At the r2SCAN+rVV10 level, Sc3InS6 in I41/amd shows a calculated band gap E_g of 1.2 eV.